First-principles data

We ran vdW-DF-cx on Al₃AsNP (space group #156) (+1.5% uniaxial deformation along [0001]) and found that its volume is 18.1 Å³/atom.
When GeSiSn₂ (space group #156) (+0.75% (0001) biaxial strain) is calculated with PBE, the strain normal to the (0001) plane is -0.273 %.
We ran PBEsol on a two-dimensional structure of MoReSe₄ (uniaxially strained in-plane by +0.8%, normal to a shortest lattice vector) and found that its work function is 4.41 eV.
When NiW (space group #166) is calculated with PET-OMat-S (machine-learned potential) (remark: without LO-TO splitting), the top optical phonon is 215 cm-1.
We ran PBE on CdGa₂O₄ (space group #227) (cell parameters taken from CdIn₂O₄) and found that its mean electron mass is 0.09 m_e.
When tetragonal HfO₂ is calculated with PET-OMAD-S+D3(BJ) (machine-learned potential), the bulk modulus is 197 GPa. In experiments on HfO2 (PbCl2 type, Pnma), the bulk modulus is 340 GPa.
We ran LDA on BC₃CoSc₃ (space group #8) and found that its volume is 10.9 Å³/atom.
When Al₅CuPt₂ (space group #6) (cell parameters taken from Ni₂CuAl₅) is calculated with PBEsol, the density of states within about 0.2 eV of the Fermi level is 0.287 states/eV per atom.
When SSeTe₂W₂ (space group #156) (-3% (0001) biaxial strain) is calculated with rev-vdW-DF2, the lowest optical phonon at the zone centre (negative if imaginary) is 23.41 cm⁻¹.
When AuCu₅I₆ (space group #156) (-1% (112̄0) biaxial strain) is calculated with GFN1-xTB (tight binding), the energy relative to the unstrained cell is 1.401 meV/atom and the mean in-plane stress, positive in tension is -0.729 GPa.
We ran AM05 on TiTaRu2 (space group P4/mmm) (remark: doubtful: it includes the strain energy of another functional's geometry) and found that its energy of formation is -0.54 eV/atom.
We ran SCAN on MoTe₄W (space group #187) and found that its hole mass (harmonic mean over directions) is 0.521 m_e.